DFT results

Compound, Case, Method, Remark, Result
a-InGaZnO (In:Ga:Zn = 1:2:1), "O atom (bonded to 1 In, 2 Ga and 1 Zn; 2.84 Å from the defect) at an O vacancy holding one H (charge -1; as H on metal; the missing O was bonded to 1 In, 1 Ga and 1 Zn; nearest metals In at 1.6 Å, Zn at 1.9 Å, Ga at 2.1 Å, Ga at 3.1 Å and Ga at 3.3 Å)", HSE06 on r2SCAN geometries, "such values missed their lab check; a learned potential made the glass; it may ionize in a larger cell; metals trap two of the electrons, and in HSE06 such forms are almost never as stable as charge +1; includes a lasting rearrangement of the glass", ¹⁷O QCC (C_Q) 2.44 MHz
amorphous In-Zn-O with In:Zn = 1:3, "O atom (bonded to 1 In and 3 Zn; to 1 In and 2 Zn without the defect; 2.72 Å from the defect) at an O vacancy (charge 0; the missing O was bonded to 4 Zn; nearest metals Zn at 1.2 Å, Zn at 1.5 Å, Zn at 2.6 Å, Zn at 3.0 Å and Zn at 3.0 Å)", HSE06 on r2SCAN geometries, such values missed their lab check; a learned potential made the glass; it may ionize in a larger cell; includes a lasting rearrangement of the glass, ¹⁷O QCC (C_Q) 1.92 MHz
amorphous In-Ga-Zn oxide (In:Ga:Zn = 5:1:6), "O atom (bonded to 1 In and 3 Zn at 1.89 to 2.29 Å), defect-free, quenched sample 5", r2SCAN, such values missed their lab check; a learned potential made the glass, ¹⁷O QCC (C_Q) 2.48 MHz; quadrupolar asymmetry 0.27
amorphous Ga-Zn-O with Ga:Zn = 2:1, "O atom (bonded to 1 Ga and 3 Zn; 3.39 Å from the defect) at an O vacancy (charge +2; the missing O was bonded to 2 Ga and 2 Zn; nearest metals Ga at 2.1 Å, Ga at 2.3 Å, Zn at 2.4 Å, Zn at 2.7 Å and Ga at 3.6 Å)", r2SCAN, "such values missed their lab check; a learned potential made the glass; the sign means little, as η is near 1", ¹⁷O QCC (C_Q) 2.31 MHz; quadrupolar asymmetry 0.99
a-InGaZnO (In:Ga:Zn = 10:1:1), "O atom (bonded to 2 In and 1 Ga at 1.85 to 2.11 Å), defect-free quenched configuration #7", HSE06 on r2SCAN geometries, such values missed their lab check; a learned potential made the glass, ¹⁷O QCC (C_Q) 5.05 MHz
glassy In₂O₃, "O atom (bonded to 4 In; 2.46 Å from the defect) at interstitial H (charge -1; as a hydroxyl; nearest metals In at 2.6 Å, In at 2.7 Å, In at 2.8 Å, In at 2.8 Å and In at 2.9 Å)", r2SCAN, "such values missed their lab check; a learned potential made the glass; metals trap two of the electrons, and in HSE06 such forms are almost never as stable as charge +1; includes a lasting rearrangement of the glass", ¹⁷O QCC (C_Q) 4.17 MHz; quadrupolar asymmetry 0.39
amorphous In-Zn-O with In:Zn = 5:1, "O atom (bonded to 4 In; 2.88 Å from the defect) at an O vacancy holding one H (charge +1; as H on metal; the missing O was bonded to 4 In; nearest metals In at 2.0 Å, In at 2.4 Å, In at 2.5 Å, In at 2.7 Å and Zn at 3.1 Å)", HSE06 on r2SCAN geometries, "such values missed their lab check; a learned potential made the glass; the sign means little, as η is near 1", ¹⁷O QCC (C_Q) 2.82 MHz
glassy Ga₂O₃, "O atom (bonded to 3 Ga; 2.63 Å from the defect) at an O vacancy (charge +2; the missing O was bonded to 3 Ga; nearest metals Ga at 2.0 Å, Ga at 2.2 Å, Ga at 2.6 Å, Ga at 3.1 Å and Ga at 3.4 Å)", r2SCAN, such values missed their lab check; a learned potential made the glass, ¹⁷O QCC (C_Q) 6.32 MHz; quadrupolar asymmetry 0.63
amorphous In-Ga-Zn oxide (In:Ga:Zn = 1:3:6), "O atom (neighbours Ga at 1.91 Å (which has 4 O), Zn at 1.92 Å (3 O), Zn at 2.07 Å (4 O), Zn at 2.39 Å (5 O); 2.42 Å from the defect) at an O vacancy holding one H (charge +1; as H on metal; the missing O was bonded to 1 Ga and 3 Zn; nearest metals Ga at 1.7 Å, Zn at 2.0 Å, Zn at 2.1 Å, Zn at 2.6 Å and Zn at 3.4 Å)", r2SCAN, such values missed their lab check; a learned potential made the glass, ¹⁷O QCC (C_Q) 4.37 MHz; quadrupolar asymmetry 0.64
amorphous In-Ga-Zn oxide (In:Ga:Zn = 1:4:1), "O atom (bonded to 2 In and 1 Ga; 2.97 Å from the defect) at interstitial H (charge -1; as H on metal; nearest metals Zn at 1.7 Å, Zn at 1.7 Å, Ga at 2.6 Å, Ga at 3.1 Å and In at 3.3 Å)", HSE06 on r2SCAN geometries, "such values missed their lab check; a learned potential made the glass; usually not the lowest form at this charge; the sign means little, as η is near 1", ¹⁷O QCC (C_Q) -5.75 MHz
amorphous In-Ga-O with In:Ga = 3:1, "O atom (bonded to 2 In and 1 Ga; 2.53 Å from the defect) at interstitial H (charge -1; as a hydroxyl; nearest metals Ga at 2.4 Å, In at 2.4 Å, In at 2.5 Å, In at 2.7 Å and In at 3.5 Å)", LAK on r2SCAN geometries, "such values missed their lab check; a learned potential made the glass; metals trap two of the electrons, and in HSE06 such forms are almost never as stable as charge +1; includes a lasting rearrangement of the glass; the sign means little, as η is near 1", ¹⁷O QCC (C_Q) -4.02 MHz
amorphous In-Ga oxide (In:Ga = 1:2), "O atom (bonded to 3 In and 1 Ga; 3.56 Å from the defect) at interstitial H (charge -1; as H on metal; nearest metals Ga at 1.7 Å, In at 2.1 Å, Ga at 2.5 Å, Ga at 3.1 Å and Ga at 3.4 Å)", LAK on r2SCAN geometries, such values missed their lab check; a learned potential made the glass; usually not the lowest form at this charge, ¹⁷O QCC (C_Q) -2.24 MHz
amorphous In-Ga-O with In:Ga = 1:1, "O atom (bonded to 2 In and 1 Ga; 2.60 Å from the defect) at an O vacancy holding two H (charge 0; as two H on metals; the missing O was bonded to 3 In and 1 Ga; nearest metals In at 1.9 Å, In at 2.1 Å, Ga at 2.4 Å, In at 2.5 Å and In at 3.9 Å)", r2SCAN, such values missed their lab check; a learned potential made the glass, ¹⁷O QCC (C_Q) 4.78 MHz; quadrupolar asymmetry 0.39
amorphous In-Ga-O with In:Ga = 1:5, "O atom (bonded to 2 In and 2 Ga; 2.70 Å from the defect) at an O vacancy (charge 0; the missing O was bonded to 3 Ga; nearest metals Ga at 1.5 Å, Ga at 2.0 Å, Ga at 2.1 Å, In at 3.5 Å and Ga at 3.7 Å)", LAK on r2SCAN geometries, such values missed their lab check; a learned potential made the glass, ¹⁷O QCC (C_Q) -4.18 MHz
amorphous Ga-Zn-O with Ga:Zn = 1:1, "O atom (bonded to 1 Ga and 2 Zn; 3.70 Å from the defect) at an O vacancy holding one H (charge -1; as H on metal; the missing O was bonded to 2 Ga and 1 Zn; nearest metals Ga at 1.4 Å, Ga at 2.0 Å, Zn at 2.0 Å, Ga at 3.3 Å and Ga at 3.5 Å)", LAK on r2SCAN geometries, such values missed their lab check; a learned potential made the glass; metals trap two of the electrons; includes a lasting rearrangement of the glass, ¹⁷O QCC (C_Q) 3.92 MHz
amorphous In-Zn-O with In:Zn = 1:5, "O atom (bonded to 1 In and 3 Zn at 1.89 to 2.19 Å), defect-free quenched configuration #6", r2SCAN, such values missed their lab check; a learned potential made the glass, ¹⁷O QCC (C_Q) 2.34 MHz; quadrupolar asymmetry 0.53
amorphous Ga-Zn oxide (Ga:Zn = 1:2), "O atom (bonded to 1 Ga and 2 Zn; 3.91 Å from the defect) at an O vacancy (charge 0; the missing O was bonded to 1 Ga and 3 Zn; nearest metals Ga at 1.4 Å, Zn at 2.0 Å, Zn at 2.4 Å, Zn at 2.5 Å and Ga at 3.4 Å)", r2SCAN, such values missed their lab check; a learned potential made the glass; includes a lasting rearrangement of the glass, ¹⁷O QCC (C_Q) 5.29 MHz; quadrupolar asymmetry 0.61
amorphous In-Ga-O with In:Ga = 2:1, "O atom (bonded to 2 In and 1 Ga at 1.87 to 2.16 Å), defect-free quenched configuration #4", HSE06 on r2SCAN geometries, such values missed their lab check; a learned potential made the glass, ¹⁷O QCC (C_Q) 2.29 MHz
a-InGaZnO (In:Ga:Zn = 3:2:1), "O atom (bonded to 1 In, 2 Ga and 1 Zn at 1.91 to 2.30 Å), defect-free quenched configuration #5", r2SCAN, "such values missed their lab check; a learned potential made the glass; the sign means little, as η is near 1", ¹⁷O QCC (C_Q) -3.59 MHz; quadrupolar asymmetry 0.94
a-InGaZnO (In:Ga:Zn = 2:1:3), "O atom (bonded to 2 Ga and 2 Zn; 3.20 Å from the defect) at interstitial H (charge +1; as a hydroxyl; nearest metals Zn at 2.3 Å, Zn at 2.5 Å, Zn at 2.5 Å, Zn at 2.6 Å and Ga at 2.8 Å)", LAK on r2SCAN geometries, "such values missed their lab check; a learned potential made the glass; the sign means little, as η is near 1", ¹⁷O QCC (C_Q) -2.84 MHz
amorphous In-Zn-O with In:Zn = 1:2, "O atom (bonded to 2 In and 1 Zn; 2.68 Å from the defect) at interstitial H (charge -1; as a hydroxyl; nearest metals Zn at 2.3 Å, In at 2.4 Å, Zn at 2.5 Å, Zn at 2.6 Å and In at 3.1 Å)", LAK on r2SCAN geometries, "such values missed their lab check; a learned potential made the glass; it may ionize in a larger cell; metals trap two of the electrons, and in HSE06 such forms are almost never as stable as charge +1; includes a lasting rearrangement of the glass", ¹⁷O QCC (C_Q) 2.98 MHz
a-InGaZnO (In:Ga:Zn = 2:3:1), "O atom (bonded to 3 Ga at 1.80 to 1.95 Å), defect-free quenched configuration #5", r2SCAN, such values missed their lab check; a learned potential made the glass, ¹⁷O QCC (C_Q) 4.97 MHz; quadrupolar asymmetry 0.29
amorphous In-Zn-O with In:Zn = 2:1, "O atom (bonded to 4 In at 2.13 to 2.28 Å), defect-free quenched configuration #5", HSE06 on r2SCAN geometries, such values missed their lab check; a learned potential made the glass, ¹⁷O QCC (C_Q) 2.45 MHz
amorphous Ga-Zn-O with Ga:Zn = 1:5, "O atom (bonded to 1 Ga and 3 Zn at 1.84 to 2.22 Å), defect-free quenched configuration #6", HSE06 on r2SCAN geometries, such values missed their lab check; a learned potential made the glass, ¹⁷O QCC (C_Q) 1.59 MHz
a-InGaZnO (In:Ga:Zn = 1:3:2), "O atom (bonded to 2 Ga and 1 Zn at 1.81 to 1.97 Å), defect-free quenched configuration #6", HSE06 on r2SCAN geometries, such values missed their lab check; a learned potential made the glass, ¹⁷O QCC (C_Q) 6.24 MHz
amorphous InGaZnO4, "O atom (bonded to 1 In and 2 Ga; 2.86 Å from the defect) at an O vacancy with one H 2.3 Å away (charge -1; as H on metal; the missing O was bonded to 1 In and 2 Ga; the metals nearest to the vacant site are Ga at 1.5 Å, Zn at 1.6 Å, Zn at 2.3 Å, Ga at 2.5 Å and Ga at 3.0 Å)", r2SCAN, "such values missed their lab check; a learned potential made the glass; metals trap two of the electrons, and in HSE06 such forms are almost never as stable as charge +1", ¹⁷O QCC (C_Q) 6.08 MHz; quadrupolar asymmetry 0.09
amorphous In-Zn oxide (In:Zn = 1:1), "O atom (bonded to 2 In and 2 Zn at 2.05 to 2.12 Å), defect-free, quenched sample 5", r2SCAN, such values missed their lab check; a learned potential made the glass, ¹⁷O QCC (C_Q) -2.95 MHz; quadrupolar asymmetry 0.72
amorphous Ga-Zn oxide (Ga:Zn = 5:1), "O atom (bonded to 2 Ga and 1 Zn; 3.65 Å from the defect) at an O vacancy (charge 0; the missing O was bonded to 3 Ga; nearest metals Ga at 1.2 Å, Ga at 1.7 Å, Ga at 2.6 Å, Ga at 3.1 Å and Ga at 3.1 Å)", HSE06 on r2SCAN geometries, such values missed their lab check; a learned potential made the glass; includes a lasting rearrangement of the glass, ¹⁷O QCC (C_Q) 5.58 MHz
a-InGaZnO (In:Ga:Zn = 3:1:1), "O atom (bonded to 2 In and 2 Zn; 3.47 Å from the defect) at interstitial H (charge +1; as a hydroxyl; nearest metals In at 2.6 Å, In at 2.6 Å, In at 2.6 Å, Ga at 2.7 Å and In at 2.8 Å)", HSE06 on r2SCAN geometries, such values missed their lab check; a learned potential made the glass; includes a lasting rearrangement of the glass, ¹⁷O QCC (C_Q) 2.01 MHz